Computed values

When the indium aluminum antimonide InAl<sub>4</sub>Sb<sub>5</sub> (Imm2, No. 44) is calculated with evGW0@r2SCAN, the energy at which optical absorption first reaches 10 per micrometre is 2.452 eV, the reflectance R at λ = 589 nm is 35.75 %, the refractive index at a wavelength of 589 nm is 3.969, the extinction coefficient k at 589 nm is 0.134, the refractive index at a wavelength of 193 nm is 0.911 and the extinction coefficient k at 193 nm is 2.407. When alpha-silver aluminium oxide is calculated with hybrid DFT (HSE06), the energy at which optical absorption first reaches 10 per micrometre is 4.260 eV, the reflectance R at λ = 589 nm is 14.68 %, the refractive index at a wavelength of 589 nm is 2.242, the extinction coefficient k at 589 nm is 0.000, the refractive index at a wavelength of 193 nm is 1.737 and the extinction coefficient k at 193 nm is 1.732. We ran N12 on kononovite (FMgNaO<sub>4</sub>S) and found that its energy at which optical absorption first reaches 10 per micrometre is 8.181 eV, its reflectance R at λ = 589 nm is 4.768 %, its refractive index at a wavelength of 589 nm is 1.559, its extinction coefficient k at 589 nm is 0.000, its refractive index at a wavelength of 193 nm is 1.724 and its extinction coefficient k at 193 nm is 0.000. When the Ru-Al compound RuAl<sub>2</sub> (I4/mmm, No. 139) is calculated with MVS, the energy at which optical absorption first reaches 10 per micrometre is 1.119 eV, the reflectance R at λ = 589 nm is 42.22 %, the refractive index at a wavelength of 589 nm is 4.614, the extinction coefficient k at 589 nm is 0.652, the refractive index at a wavelength of 193 nm is 2.272 and the extinction coefficient k at 193 nm is 2.714. When β-cristobalite silicon(IV) oxide (I-42d, No. 122) is calculated with hybrid DFT (HSE06), the energy at which optical absorption first reaches 10 per micrometre is 9.718 eV, the reflectance R at λ = 589 nm is 2.934 %, the refractive index at a wavelength of 589 nm is 1.413, the extinction coefficient k at 589 nm is 0.000, the refractive index at a wavelength of 193 nm is 1.489 and the extinction coefficient k at 193 nm is 0.000. When SiO2 (amorphous) is measured, the refractive index is 1.46 (glass). When the lanthanum silver gold oxide La<sub>6</sub>AgAuO<sub>12</sub> (C2/m, No. 12) is calculated with HSE12, the energy at which optical absorption first reaches 10 per micrometre is 3.922 eV, the reflectance R at λ = 589 nm is 13.99 %, the refractive index at a wavelength of 589 nm is 2.195, the extinction coefficient k at 589 nm is 0.000, the refractive index at a wavelength of 193 nm is 2.168 and the extinction coefficient k at 193 nm is 0.344. We ran rev-vdW-DF2 on AgNCO (P21/m) and found that its energy at which optical absorption first reaches 10 per micrometre is 2.857 eV, its reflectance R at λ = 589 nm is 18.20 %, its refractive index at a wavelength of 589 nm is 2.488, its extinction coefficient k at 589 nm is 0.004, its refractive index at a wavelength of 193 nm is 1.391 and its extinction coefficient k at 193 nm is 1.340. When the point defect Ag<sub>Cu</sub> in cuprous nitrate (CuNO<sub>3</sub>) (R-3c, No. 167) (1 in 8) is calculated with DFT (PBEsol), the energy at which optical absorption first reaches 10 per micrometre is 0.908 eV, the reflectance R at λ = 589 nm is 42.98 %, the refractive index at a wavelength of 589 nm is 1.588, the extinction coefficient k at 589 nm is 2.107, the refractive index at a wavelength of 193 nm is 1.521 and the extinction coefficient k at 193 nm is 0.704. When O<sub>8</sub>SrTeV<sub>2</sub> (C2/m, No. 12) is calculated with hybrid DFT (HSE06), the energy at which optical absorption first reaches 10 per micrometre is 2.951 eV, the reflectance R at λ = 589 nm is 16.29 %, the refractive index at a wavelength of 589 nm is 2.353, the extinction coefficient k at 589 nm is 0.000, the refractive index at a wavelength of 193 nm is 2.334 and the extinction coefficient k at 193 nm is 0.882. When BeCu<sub>2</sub>GeS<sub>4</sub> (C2, No. 5) is calculated with hybrid DFT (HSE06), the energy at which optical absorption first reaches 10 per micrometre is 2.875 eV, the reflectance R at λ = 589 nm is 23.34 %, the refractive index at a wavelength of 589 nm is 2.869, the extinction coefficient k at 589 nm is 0.000, the refractive index at a wavelength of 193 nm is 2.764 and the extinction coefficient k at 193 nm is 1.574. When lutetium orthotantalate (LuTaO<sub>4</sub>) (I4<sub>1</sub>/a, No. 88) is calculated with hybrid DFT (HSE06), the energy at which optical absorption first reaches 10 per micrometre is 6.464 eV, the reflectance R at λ = 589 nm is 11.61 %, the refractive index at a wavelength of 589 nm is 2.034, the extinction coefficient k at 589 nm is 0.000, the refractive index at a wavelength of 193 nm is 2.759 and the extinction coefficient k at 193 nm is 0.112. When AlIn5Ga6O18 (P1) is calculated with HSEsol, the energy at which optical absorption first reaches 10 per micrometre is 4.712 eV, the reflectance R at λ = 589 nm is 7.410 %, the refractive index at a wavelength of 589 nm is 1.748, the extinction coefficient k at 589 nm is 0.000, the refractive index at a wavelength of 193 nm is 1.857 and the extinction coefficient k at 193 nm is 0.452. When Ge4SeTe2S (Cm) is calculated with evGW@r2SCAN (remark: doubtful), the energy at which optical absorption first reaches 10 per micrometre is 0.764 eV, the reflectance R at λ = 589 nm is 69.70 %, the refractive index at a wavelength of 589 nm is 3.920, the extinction coefficient k at 589 nm is 5.249, the refractive index at a wavelength of 193 nm is 1.155 and the extinction coefficient k at 193 nm is 2.256. When AsLa<sub>2</sub>O<sub>8</sub>V (I-4m2, No. 119) is calculated with hybrid DFT (HSE06), the energy at which optical absorption first reaches 10 per micrometre is 5.568 eV, the reflectance R at λ = 589 nm is 9.354 %, the refractive index at a wavelength of 589 nm is 1.881, the extinction coefficient k at 589 nm is 0.000, the refractive index at a wavelength of 193 nm is 2.098 and the extinction coefficient k at 193 nm is 0.365. When K2Au4AsPSe8 (P222) is calculated with PBE0, the energy at which optical absorption first reaches 10 per micrometre is 3.131 eV, the reflectance R at λ = 589 nm is 20.35 %, the refractive index at a wavelength of 589 nm is 2.644, the extinction coefficient k at 589 nm is 0.007, the refractive index at a wavelength of 193 nm is 1.839 and the extinction coefficient k at 193 nm is 1.530. When Ga<sub>3</sub>NP<sub>2</sub> (I-4m2, No. 119) is calculated with DFT (r2SCAN), the energy at which optical absorption first reaches 10 per micrometre is 2.314 eV, the reflectance R at λ = 589 nm is 29.73 %, the refractive index at a wavelength of 589 nm is 3.367, the extinction coefficient k at 589 nm is 0.310, the refractive index at a wavelength of 193 nm is 2.113 and the extinction coefficient k at 193 nm is 2.973. We ran DFT (r2SCAN) on ZnCd4Se4S (I-4) and found that its energy at which optical absorption first reaches 10 per micrometre is 2.877 eV, its reflectance R at λ = 589 nm is 21.22 %, its refractive index at a wavelength of 589 nm is 2.679, its extinction coefficient k at 589 nm is 0.260, its refractive index at a wavelength of 193 nm is 1.843 and its extinction coefficient k at 193 nm is 1.750. We ran DFT (r2SCAN) on As<sub>2</sub>OSi<sub>2</sub> (Cmc2<sub>1</sub>, No. 36) and found that its energy at which optical absorption first reaches 10 per micrometre is 2.726 eV, its reflectance R at λ = 589 nm is 28.40 %, its refractive index at a wavelength of 589 nm is 3.275, its extinction coefficient k at 589 nm is 0.138, its refractive index at a wavelength of 193 nm is 1.733 and its extinction coefficient k at 193 nm is 2.194. When tetragonal copper cadmium germanium selenide is calculated with hybrid DFT (HSE06), the energy at which optical absorption first reaches 10 per micrometre is 1.877 eV, the reflectance R at λ = 589 nm is 33.41 %, the refractive index at a wavelength of 589 nm is 3.477, the extinction coefficient k at 589 nm is 0.918, the refractive index at a wavelength of 193 nm is 2.140 and the extinction coefficient k at 193 nm is 1.714. We ran GW (G0W0 from r2SCAN) on the zirconium molybdenum tungsten oxide ZrMoWO<sub>8</sub> (Cm, No. 8) and found that its energy at which optical absorption first reaches 10 per micrometre is 5.055 eV, its reflectance R at λ = 589 nm is 11.66 %, its refractive index at a wavelength of 589 nm is 2.037, its extinction coefficient k at 589 nm is 0.000, its refractive index at a wavelength of 193 nm is 2.417 and its extinction coefficient k at 193 nm is 1.234. We ran hybrid DFT (HSE06) on Ag<sub>3</sub>FS<sub>2</sub>SeTe (Cm, No. 8) and found that its energy at which optical absorption first reaches 10 per micrometre is 2.727 eV, its reflectance R at λ = 589 nm is 18.67 %, its refractive index at a wavelength of 589 nm is 2.522, its extinction coefficient k at 589 nm is 0.000, its refractive index at a wavelength of 193 nm is 2.026 and its extinction coefficient k at 193 nm is 1.062. We ran hybrid DFT (HSE06) on Ge<sub>2</sub>MgO<sub>3</sub> (C2/m, No. 12) and found that its energy at which optical absorption first reaches 10 per micrometre is 3.503 eV, its reflectance R at λ = 589 nm is 14.63 %, its refractive index at a wavelength of 589 nm is 2.239, its extinction coefficient k at 589 nm is 0.000, its refractive index at a wavelength of 193 nm is 1.883 and its extinction coefficient k at 193 nm is 1.288. We ran hybrid DFT (HSE06) on Na<sub>2</sub>S<sub>3</sub>Sb<sub>2</sub>Se (Pm, No. 6) and found that its energy at which optical absorption first reaches 10 per micrometre is 2.521 eV, its reflectance R at λ = 589 nm is 29.15 %, its refractive index at a wavelength of 589 nm is 3.345, its extinction coefficient k at 589 nm is 0.079, its refractive index at a wavelength of 193 nm is 1.639 and its extinction coefficient k at 193 nm is 2.016. When Ca<sub>6</sub>P<sub>5</sub>Sb (P31m, No. 157) is calculated with DFT (r2SCAN), the energy at which optical absorption first reaches 10 per micrometre is 2.069 eV, the reflectance R at λ = 589 nm is 36.47 %, the refractive index at a wavelength of 193 nm is 1.470 and the extinction coefficient k at 193 nm is 1.644.